Zn6TiSc5 in Cmmm, #65, (001) facet, terminated by 3 Zn over Sc2Ti
functional: DFT-r2SCAN
work function: 4.21 eV

TiNbO4 in Cm, (001) surface, ending in half a plane of Nb over O
functional: DFT-r2SCAN
work function: 3.92 eV

Fe4CaRbAs4 in P4/mmm, #123, (100) facet, terminated by RbFe2As2 over CaFe2As2
functional: DFT-r2SCAN
work function: 3.47 eV

LaMnNiGe2 in I-4m2, (103) surface, ending in half a plane of Mn over Ge
functional: DFT-r2SCAN
work function: 3.63 eV